amorphous indium gallium zinc oxide with an atomic ratio of In:Ga:Zn = 5:1:6, In atom (neighbours O at 2.07, 2.10, 2.14 and 2.14 Å; nearest metal Zn at 3.01 Å; 2.26 Å from the defect) at an O vacancy (charge +1; the missing O was bonded to 3 In and 1 Zn; nearest metals Zn at 1.8 Å, In at 2.3 Å, In at 2.5 Å, In at 2.8 Å and In at 2.9 Å) by HSE06 on r²SCAN geometries (remark: not checked against measurements; a learned potential made the glass; it may ionize in a larger cell; this method's Ga and In couplings were 30 to 70% too small in two measured radicals; the isotropic part lacks core polarization; this form is never the stable one in HSE06) => isotropic ¹¹⁵In hyperfine coupling 1336 MHz, principal ¹¹⁵In hyperfine value (smallest in size) 1291 MHz, principal ¹¹⁵In hyperfine value (middle in size) 1293 MHz, principal ¹¹⁵In hyperfine value (largest in size) 1423 MHz
amorphous indium gallium zinc oxide with an atomic ratio of In:Ga:Zn = 4:1:1, In atom (neighbours O at 2.07, 2.16, 2.18, 2.23 and 2.27 Å; nearest metal In at 3.19 Å; 2.17 Å from the defect) at an O vacancy (charge +1; the missing O was bonded to 4 In; nearest metals In at 2.2 Å, In at 2.2 Å, In at 2.3 Å, In at 2.7 Å and In at 3.8 Å) by HSE06 on r²SCAN geometries (remark: not checked against measurements; a learned potential made the glass; it may ionize in a larger cell; this method's Ga and In couplings were 30 to 70% too small in two measured radicals; the isotropic part lacks core polarization; this form is never the stable one in HSE06) => isotropic ¹¹⁵In hyperfine coupling 836 MHz, principal ¹¹⁵In hyperfine value (smallest in size) 815 MHz, principal ¹¹⁵In hyperfine value (middle in size) 816 MHz, principal ¹¹⁵In hyperfine value (largest in size) 877 MHz
amorphous In-Ga-Zn oxide (In:Ga:Zn = 2:1:3), In atom (neighbours O at 2.03, 2.15, 2.16, 2.16 and 2.30 Å; nearest metal Ga at 3.08 Å; 6.15 Å from the defect) at an O vacancy (charge +1; the missing O was bonded to 3 In and 1 Zn; nearest metals In at 2.3 Å, In at 2.4 Å, Zn at 2.5 Å, In at 2.8 Å and Ga at 3.0 Å) by LAK on r²SCAN geometries (remark: not checked against measurements; a learned potential made the glass; the isotropic part lacks core polarization; this form is never the stable one in HSE06) => isotropic ¹¹⁵In hyperfine coupling 25.3 MHz, principal ¹¹⁵In hyperfine value (smallest in size) 24.5 MHz, principal ¹¹⁵In hyperfine value (middle in size) 25.5 MHz, principal ¹¹⁵In hyperfine value (largest in size) 25.9 MHz
a-InGaZnO4 at a low density of 5.53 g/cm³, In atom (neighbours O at 2.05, 2.09, 2.10, 2.20 and 2.23 Å; nearest metal Ga at 3.07 Å; 3.52 Å from the defect) at interstitial H (charge 0; as H on metal; nearest metals Zn at 1.7 Å, Zn at 1.7 Å, Ga at 3.0 Å, Zn at 3.3 Å and In at 3.4 Å) by HSE06 on r²SCAN geometries (remark: a learned potential made the glass; the structure isn't a minimum in HSE06; this method's Ga and In couplings were 30 to 70% too small in two measured radicals; the isotropic part lacks core polarization; this form is never the stable one in HSE06) => isotropic ¹¹⁵In hyperfine coupling -23.9 MHz, principal ¹¹⁵In hyperfine value (smallest in size) -23.4 MHz, principal ¹¹⁵In hyperfine value (middle in size) -23.8 MHz, principal ¹¹⁵In hyperfine value (largest in size) -24.4 MHz
amorphous In-Ga-Zn oxide (In:Ga:Zn = 1:4:1), In atom (neighbours O at 2.08, 2.21, 2.25, 2.27 and 2.30 Å; nearest metal Ga at 2.76 Å; 2.13 Å from the defect) with the most spin in its sphere at an O vacancy (charge +1; the missing O was bonded to 1 In, 2 Ga and 1 Zn; nearest metals In at 2.1 Å, Ga at 2.4 Å, Zn at 2.6 Å, Ga at 2.8 Å and Zn at 3.2 Å) by HSE06 on r²SCAN geometries (remark: not checked against measurements; a learned potential made the glass; this method's Ga and In couplings were 30 to 70% too small in two measured radicals; the isotropic part lacks core polarization; this form is never the stable one in HSE06) => isotropic ¹¹⁵In hyperfine coupling 3937 MHz, principal ¹¹⁵In hyperfine value (smallest in size) 3842 MHz, principal ¹¹⁵In hyperfine value (middle in size) 3847 MHz, principal ¹¹⁵In hyperfine value (largest in size) 4121 MHz
amorphous In-Ga-Zn oxide (In:Ga:Zn = 4:2:3), In atom (neighbours O at 2.12, 2.19, 2.19, 2.23, 2.24 and 2.47 Å; nearest metal Zn at 3.09 Å; 4.97 Å from the defect) at an O vacancy (charge +1; the missing O was bonded to 3 In and 1 Zn; nearest metals Zn at 2.0 Å, In at 2.1 Å, In at 2.6 Å, In at 3.1 Å and Zn at 3.6 Å) by LAK on r²SCAN geometries (remark: not checked against measurements; a learned potential made the glass; it may ionize in a larger cell; the isotropic part lacks core polarization; this form is never the stable one in HSE06) => isotropic ¹¹⁵In hyperfine coupling 189 MHz, principal ¹¹⁵In hyperfine value (smallest in size) 184 MHz, principal ¹¹⁵In hyperfine value (middle in size) 185 MHz, principal ¹¹⁵In hyperfine value (largest in size) 199 MHz
amorphous indium-gallium oxide (1:2 In:Ga), In atom (neighbours O at 2.09, 2.12, 2.19, 2.20, 2.33 and 2.38 Å; nearest metal Ga at 3.26 Å; 6.25 Å from the defect) at an O vacancy holding one H (charge 0; as H on metal; the missing O was bonded to 1 In and 2 Ga; nearest metals Ga at 1.6 Å, Ga at 1.7 Å, In at 2.9 Å, Ga at 3.1 Å and Ga at 3.2 Å) by HSE06 on r²SCAN geometries (remark: not checked against measurements; a learned potential made the glass; this method's Ga and In couplings were 30 to 70% too small in two measured radicals; the isotropic part lacks core polarization; this form is never the stable one in HSE06) => isotropic ¹¹⁵In hyperfine coupling 54.3 MHz, principal ¹¹⁵In hyperfine value (smallest in size) 51.8 MHz, principal ¹¹⁵In hyperfine value (middle in size) 52.1 MHz, principal ¹¹⁵In hyperfine value (largest in size) 58.9 MHz
amorphous In-Ga-Zn oxide (In:Ga:Zn = 1:2:1), In atom (neighbours O at 2.10, 2.12, 2.16, 2.19, 2.20 and 2.23 Å; nearest metal Ga at 2.92 Å; 4.33 Å from the defect) at an O vacancy (charge +1; the missing O was bonded to 1 In and 2 Ga; nearest metals In at 1.7 Å, Ga at 2.0 Å, Ga at 2.0 Å, Ga at 3.6 Å and Ga at 3.8 Å) by r²SCAN (remark: not checked against measurements; a learned potential made the glass; this method's Ga and In couplings were 30 to 70% too small in two measured radicals; the isotropic part lacks core polarization; this form is never the stable one in HSE06) => isotropic ¹¹⁵In hyperfine coupling 58.3 MHz, principal ¹¹⁵In hyperfine value (smallest in size) 57.9 MHz, principal ¹¹⁵In hyperfine value (middle in size) 58.3 MHz, principal ¹¹⁵In hyperfine value (largest in size) 58.8 MHz
amorphous indium gallium zinc oxide with an atomic ratio of In:Ga:Zn = 2:1:1, In atom (neighbours O at 2.11, 2.13, 2.15, 2.20 and 2.34 Å; nearest metal Ga at 2.96 Å; 2.34 Å from the defect) at an O vacancy (charge +1; the missing O was bonded to 4 In; nearest metals In at 1.9 Å, In at 2.3 Å, In at 2.5 Å, In at 2.7 Å and In at 3.6 Å) by HSE06 on r²SCAN geometries (remark: not checked against measurements; a learned potential made the glass; this method's Ga and In couplings were 30 to 70% too small in two measured radicals; the isotropic part lacks core polarization; this form is never the stable one in HSE06) => isotropic ¹¹⁵In hyperfine coupling 343 MHz, principal ¹¹⁵In hyperfine value (smallest in size) 322 MHz, principal ¹¹⁵In hyperfine value (middle in size) 324 MHz, principal ¹¹⁵In hyperfine value (largest in size) 384 MHz
amorphous In-Ga-Zn oxide (In:Ga:Zn = 1:1:4), In atom (neighbours O at 2.09, 2.13, 2.13, 2.14 and 2.18 Å; nearest metal Zn at 3.02 Å; 2.79 Å from the defect) at interstitial H (charge 0; as H on metal; nearest metals Zn at 1.7 Å, In at 2.0 Å, Zn at 2.7 Å, In at 2.8 Å and Zn at 3.2 Å) by LAK on r²SCAN geometries (remark: a learned potential made the glass; the structure isn't a minimum in HSE06; the isotropic part lacks core polarization; this form is never the stable one in HSE06) => isotropic ¹¹⁵In hyperfine coupling -51.6 MHz, principal ¹¹⁵In hyperfine value (smallest in size) -50.1 MHz, principal ¹¹⁵In hyperfine value (middle in size) -51.9 MHz, principal ¹¹⁵In hyperfine value (largest in size) -52.8 MHz
amorphous In-Zn oxide (In:Zn = 1:3), In atom (neighbours O at 2.06, 2.07, 2.17, 2.27, 2.36 and 2.46 Å; nearest metal Zn at 3.17 Å; 3.31 Å from the defect) at interstitial H (charge 0; as H on metal; nearest metals Zn at 1.7 Å, Zn at 2.1 Å, Zn at 2.8 Å, Zn at 3.0 Å and Zn at 3.1 Å) by r²SCAN (remark: a learned potential made the glass; the structure isn't a minimum in HSE06; this method's Ga and In couplings were 30 to 70% too small in two measured radicals; the isotropic part lacks core polarization; this form is never the stable one in HSE06) => isotropic ¹¹⁵In hyperfine coupling -27.0 MHz, principal ¹¹⁵In hyperfine value (smallest in size) -26.5 MHz, principal ¹¹⁵In hyperfine value (middle in size) -26.9 MHz, principal ¹¹⁵In hyperfine value (largest in size) -27.5 MHz
amorphous indium-zinc oxide (1:1 In:Zn), In atom (neighbours O at 2.08, 2.14, 2.16, 2.17 and 2.19 Å; H at 2.43 Å; nearest metal Zn at 3.05 Å; 2.43 Å from the defect) at interstitial H (charge 0; as H on metal; nearest metals Zn at 1.7 Å, Zn at 1.8 Å, In at 2.4 Å, Zn at 3.2 Å and In at 3.3 Å) by r²SCAN (remark: a learned potential made the glass; the structure isn't a minimum in HSE06; this method's Ga and In couplings were 30 to 70% too small in two measured radicals; the isotropic part lacks core polarization; this form is never the stable one in HSE06) => isotropic ¹¹⁵In hyperfine coupling -39.5 MHz, principal ¹¹⁵In hyperfine value (smallest in size) -37.2 MHz, principal ¹¹⁵In hyperfine value (middle in size) -40.3 MHz, principal ¹¹⁵In hyperfine value (largest in size) -41.1 MHz
amorphous indium-zinc oxide (2:1 In:Zn), In atom (neighbours O at 2.05, 2.12, 2.18, 2.29, 2.31 and 2.54 Å; nearest metal In at 3.23 Å; 4.47 Å from the defect) at an O vacancy (charge +1; the missing O was bonded to 4 In; nearest metals In at 1.7 Å, In at 2.4 Å, In at 2.5 Å, In at 2.8 Å and Zn at 3.6 Å) by LAK on r²SCAN geometries (remark: not checked against measurements; a learned potential made the glass; it may ionize in a larger cell; the isotropic part lacks core polarization; this form is never the stable one in HSE06) => isotropic ¹¹⁵In hyperfine coupling 44.6 MHz, principal ¹¹⁵In hyperfine value (smallest in size) 43.3 MHz, principal ¹¹⁵In hyperfine value (middle in size) 43.7 MHz, principal ¹¹⁵In hyperfine value (largest in size) 46.8 MHz
amorphous In-Ga-Zn oxide (In:Ga:Zn = 3:1:2), In atom (neighbours O at 2.13, 2.17, 2.20, 2.20, 2.26 and 2.27 Å; nearest metal Zn at 3.18 Å; 4.9 Å from the defect) at an O vacancy holding one H (charge 0; as H on metal; the missing O was bonded to 3 In; nearest metals In at 2.0 Å, In at 2.2 Å, In at 2.4 Å, Zn at 3.4 Å and Zn at 3.5 Å) by LAK on r²SCAN geometries (remark: not checked against measurements; a learned potential made the glass; it may ionize in a larger cell; the isotropic part lacks core polarization; this form is never the stable one in HSE06) => isotropic ¹¹⁵In hyperfine coupling 59.5 MHz, principal ¹¹⁵In hyperfine value (smallest in size) 58.6 MHz, principal ¹¹⁵In hyperfine value (middle in size) 58.7 MHz, principal ¹¹⁵In hyperfine value (largest in size) 61.3 MHz
amorphous indium-zinc oxide (5:1 In:Zn), In atom (neighbours O at 2.01, 2.07 and 2.17 Å; nearest metal Zn at 3.36 Å; 1.79 Å from the defect) with the most spin in its sphere at an O vacancy (charge +1; the missing O was bonded to 3 In; nearest metals In at 1.8 Å, In at 2.0 Å, In at 2.2 Å, In at 3.6 Å and In at 3.6 Å) by HSE06 on r²SCAN geometries (remark: not checked against measurements; a learned potential made the glass; this method's Ga and In couplings were 30 to 70% too small in two measured radicals; the isotropic part lacks core polarization; this form is never the stable one in HSE06) => isotropic ¹¹⁵In hyperfine coupling 2742 MHz, principal ¹¹⁵In hyperfine value (smallest in size) 2648 MHz, principal ¹¹⁵In hyperfine value (middle in size) 2650 MHz, principal ¹¹⁵In hyperfine value (largest in size) 2927 MHz
amorphous indium gallium zinc oxide with an atomic ratio of In:Ga:Zn = 3:2:1, In atom (neighbours O at 2.05, 2.07, 2.11, 2.18, 2.58 and 2.58 Å; nearest metal In at 3.32 Å; 3.31 Å from the defect) at interstitial H (charge 0; as H on metal; nearest metals Zn at 1.7 Å, Zn at 2.3 Å, Ga at 2.9 Å, Ga at 3.2 Å and Ga at 3.3 Å) by r²SCAN (remark: a learned potential made the glass; the structure isn't a minimum in HSE06; this method's Ga and In couplings were 30 to 70% too small in two measured radicals; the isotropic part lacks core polarization; this form is never the stable one in HSE06) => isotropic ¹¹⁵In hyperfine coupling -19.4 MHz, principal ¹¹⁵In hyperfine value (smallest in size) -18.8 MHz, principal ¹¹⁵In hyperfine value (middle in size) -19.2 MHz, principal ¹¹⁵In hyperfine value (largest in size) -20.2 MHz
amorphous indium gallium zinc oxide with an atomic ratio of In:Ga:Zn = 3:1:1, In atom (neighbours O at 2.10, 2.18, 2.18, 2.22, 2.25 and 2.34 Å; nearest metal Zn at 2.98 Å; 3.66 Å from the defect) at interstitial H (charge 0; as H on metal; nearest metals Zn at 1.7 Å, In at 1.9 Å, In at 3.4 Å, In at 3.5 Å and Zn at 3.6 Å) by HSE06 on r²SCAN geometries (remark: a learned potential made the glass; the structure isn't a minimum in HSE06; this method's Ga and In couplings were 30 to 70% too small in two measured radicals; the isotropic part lacks core polarization; this form is never the stable one in HSE06) => isotropic ¹¹⁵In hyperfine coupling -59.1 MHz, principal ¹¹⁵In hyperfine value (smallest in size) -57.7 MHz, principal ¹¹⁵In hyperfine value (middle in size) -59.1 MHz, principal ¹¹⁵In hyperfine value (largest in size) -60.5 MHz
amorphous indium-gallium oxide (3:1 In:Ga), In atom (neighbours O at 2.11, 2.13, 2.24, 2.43, 2.63 and 2.63 Å; nearest metal Ga at 2.96 Å; 1.92 Å from the defect) with the most spin in its sphere at an O vacancy (charge +1; the missing O was bonded to 3 In and 1 Ga; nearest metals Ga at 1.7 Å, In at 1.9 Å, In at 2.4 Å, In at 3.2 Å and Ga at 3.4 Å) by HSE06 on r²SCAN geometries (remark: not checked against measurements; a learned potential made the glass; it may ionize in a larger cell; this method's Ga and In couplings were 30 to 70% too small in two measured radicals; the isotropic part lacks core polarization; this form is never the stable one in HSE06) => isotropic ¹¹⁵In hyperfine coupling 3073 MHz, principal ¹¹⁵In hyperfine value (smallest in size) 3007 MHz, principal ¹¹⁵In hyperfine value (middle in size) 3009 MHz, principal ¹¹⁵In hyperfine value (largest in size) 3204 MHz
amorphous indium-gallium oxide (1:1 In:Ga), In atom (neighbours O at 2.14, 2.15, 2.16, 2.18, 2.18 and 2.23 Å; nearest metal Ga at 3.04 Å; 4.71 Å from the defect) at an O vacancy (charge +1; the missing O was bonded to 2 In and 1 Ga; nearest metals Ga at 1.7 Å, In at 1.9 Å, In at 2.7 Å, Ga at 3.1 Å and Ga at 3.3 Å) by HSE06 on r²SCAN geometries (remark: not checked against measurements; a learned potential made the glass; this method's Ga and In couplings were 30 to 70% too small in two measured radicals; the isotropic part lacks core polarization; this form is never the stable one in HSE06) => isotropic ¹¹⁵In hyperfine coupling 50.7 MHz, principal ¹¹⁵In hyperfine value (smallest in size) 47.9 MHz, principal ¹¹⁵In hyperfine value (middle in size) 48.0 MHz, principal ¹¹⁵In hyperfine value (largest in size) 56.2 MHz
amorphous indium-gallium oxide (1:5 In:Ga), In atom (neighbours O at 2.13, 2.13, 2.14, 2.20, 2.23 and 2.27 Å; nearest metal Ga at 2.99 Å; 2.83 Å from the defect) at interstitial H (charge 0; as H on metal; nearest metals Ga at 2.2 Å, In at 2.8 Å, Ga at 2.8 Å, Ga at 3.0 Å and Ga at 3.1 Å) by HSE06 on r²SCAN geometries (remark: a learned potential made the glass; the structure isn't a minimum in HSE06; this method's Ga and In couplings were 30 to 70% too small in two measured radicals; the isotropic part lacks core polarization; this form is never the stable one in HSE06) => isotropic ¹¹⁵In hyperfine coupling -52.1 MHz, principal ¹¹⁵In hyperfine value (smallest in size) -51.1 MHz, principal ¹¹⁵In hyperfine value (middle in size) -51.3 MHz, principal ¹¹⁵In hyperfine value (largest in size) -53.8 MHz
amorphous indium gallium zinc oxide with an atomic ratio of In:Ga:Zn = 1:1:2, In atom (neighbours O at 2.06, 2.13, 2.16, 2.32 and 2.34 Å; nearest metal Zn at 2.98 Å; 2.13 Å from the defect) at an O vacancy (charge +1; the missing O was bonded to 2 In, 1 Ga and 1 Zn; nearest metals Ga at 1.9 Å, In at 2.1 Å, Zn at 2.5 Å, In at 2.7 Å and Ga at 3.0 Å) by HSE06 on r²SCAN geometries (remark: not checked against measurements; a learned potential made the glass; this method's Ga and In couplings were 30 to 70% too small in two measured radicals; the isotropic part lacks core polarization; this form is never the stable one in HSE06) => isotropic ¹¹⁵In hyperfine coupling 857 MHz, principal ¹¹⁵In hyperfine value (smallest in size) 824 MHz, principal ¹¹⁵In hyperfine value (middle in size) 827 MHz, principal ¹¹⁵In hyperfine value (largest in size) 919 MHz